DFT results

[DFT-HSE06] monoclinic hafnium(IV) oxide, Co_i, charge +3, spin 1, about Ci symmetry, nucleus: Co with 4 O at 1.82 to 1.84 Å and 2 Hf at 2.59 Å, part of the defect and with the most spin (remark: not checked against measurements): quadrupole coupling eQVzz/h of ⁵⁹Co = -91.0 MHz, field-gradient asymmetry η = 0.60
[DFT-HSE06] diamond cubic elemental silicon (Fd-3m, no. 227), (B_Si + Co_i) complex, charge 0, spin 1, about C3v symmetry, nucleus: Co with 1 B at 2.17 Å and 9 Si at 2.44 to 2.79 Å, part of the defect and with the most spin (remark: not checked against measurements): quadrupole coupling eQVzz/h of ⁵⁹Co = -9.63 MHz, field-gradient asymmetry η = 0.00
[r2SCAN on HSE06 geometries] 4H-SiC (P63mc), Co on Si's site, 4H polytype, charge -2, spin 3/2, on the hexagonal site of Si, about C3v symmetry, nucleus: Co with 4 C at 2.02 to 2.03 Å, part of the defect and with the most spin (remark: not checked against measurements): quadrupole coupling eQVzz/h of ⁵⁹Co = -0.24 MHz
[DD-PBE0 on HSE06 geometries] monoclinic gallium sesquioxide, Co_Ga, charge +1, spin 1/2, on the Ga site with 6 O at a mean 2.00 Å, about Cs symmetry, nucleus: Co with 6 O at 1.84 to 1.95 Å, part of the defect and with the most spin (remark: not checked against measurements): quadrupole coupling eQVzz/h of ⁵⁹Co = -130 MHz
[DD-PBE0 on HSE06 geometries] InGaZnO4 (indium gallium zinc oxide) (P2/m, no. 10), Co_Ga, Ga and Zn ordered in rows, charge +1, spin 3/2, about Cs symmetry, nucleus: Co with 5 O at 1.84 to 1.96 Å, part of the defect and with the most spin (remark: not checked against measurements; the ground state is unsure; the sign means little, as η is near 1): quadrupole coupling eQVzz/h of ⁵⁹Co = 133 MHz